Simulation summary

amorphous oxide of In and Ga in the atomic ratio 1:5, Ga atom (bonded to 5 O; 2.54 Å from the defect) at interstitial H (charge +1; as a hydroxyl; nearest metals Ga at 2.4 Å, Ga at 2.5 Å, Ga at 2.6 Å, Ga at 2.8 Å and Ga at 3.1 Å) by DFT (r2SCAN) (remark: such values missed their lab check; a learned potential made the glass; includes a lasting rearrangement of the glass) => ⁷¹Ga QCC (C_Q) -14.0 MHz, quadrupole asymmetry parameter η 0.76